DD-RSH-CAM predicts that substitutional Mg on the Sc site in Y3ScO6 (R-3, #148) (3a site at (0, 0, 0)) has a transition level ε(1+/2+) measured from the VBM of 1.29 eV, a transition level ε(1+/2+) measured down from the CBM of 6.26 eV, a transition level ε(1−/1+) measured from the VBM of 1.93 eV and a transition level ε(1−/1+) measured down from the CBM of 5.62 eV. HSE gives substitutional Al on the Mg site in Mg2CdO3 (P-3m1, #164) (remark: further charges may be stable) a transition level ε(0/1+) measured from the VBM of 3.62 eV and a transition level ε(0/1+) measured down from the CBM of 0.03 eV. r²SCAN predicts that the vacancy–Mg complex (v_In–Mg_In) in bixbyite In2O3 has a transition level ε(1−/0) measured from the VBM of 0.85 eV and a transition level ε(3−/1−) measured from the VBM of 1.72 eV. HSE predicts that substitutional La on the Ba site in BaCaMgSbP (Cmc21, #36) has a transition level ε(0/1+) measured from the VBM of 1.28 eV and a transition level ε(0/1+) measured down from the CBM of 0.02 eV. HSE gives F on S's site in Si2Se3S (Cm) a transition level ε(0/1+) measured from the VBM of 1.11 eV, a transition level ε(0/1+) measured down from the CBM of 1.78 eV, a transition level ε(1−/0) measured from the VBM of 2.01 eV and a transition level ε(1−/0) measured down from the CBM of 0.88 eV. r²SCAN with HSE06 band edges gives substitutional F on the O site in Li8PbO6 (R-3, #148) a transition level ε(0/1+) measured from the VBM of 3.21 eV, a transition level ε(0/1+) measured down from the CBM of 0.87 eV, a transition level ε(1−/0) measured from the VBM of 3.40 eV and a transition level ε(1−/0) measured down from the CBM of 0.69 eV. r²SCAN with HSE06 band edges gives substitutional N on the O site in BaSr2GaO4F (I4/mcm, #140) a transition level ε(1−/0) measured from the VBM of 2.67 eV and a transition level ε(1−/0) measured down from the CBM of 3.06 eV. HSE gives substitutional Al on the Sn site in ordered SnTe0.5S1.5 (C2/m, #12) (site multiplicity 4, Wyckoff letter i, coordinates 0.25, 0, 0.5) a transition level ε(1−/0) measured from the VBM of 0.30 eV and a transition level ε(1−/0) measured down from the CBM of 0.75 eV. HSE predicts that substitutional Li on the Hg site in ordered Hg0.5Zn0.5S (Pmn21, #31) has a transition level ε(1−/0) measured from the VBM of 0.03 eV and a transition level ε(1−/0) measured down from the CBM of 1.46 eV. HSE predicts that Zr on Sc's site in ScInO3 (R-3) (remark: further charges may be stable) has a transition level ε(0/1+) measured from the VBM of 4.85 eV and a transition level ε(0/1+) measured down from the CBM of 0.03 eV. HSE predicts that a missing O atom in Ta2O3(TeO3)2 (P21/c, #14) (4e site (0.28, 0.07, 0.91)) (remark: further charges may be stable) has a transition level ε(0/2+) measured from the VBM of 2.86 eV and a transition level ε(0/2+) measured down from the CBM of 1.82 eV. r²SCAN with HSE06 band edges predicts that substitutional O on the P site in MgBeSi2P4 (I-4, #82) has a transition level ε(0/1+) measured from the VBM of 1.22 eV, a transition level ε(0/1+) measured down from the CBM of 0.76 eV, a transition level ε(1−/0) measured from the VBM of 1.36 eV and a transition level ε(1−/0) measured down from the CBM of 0.62 eV.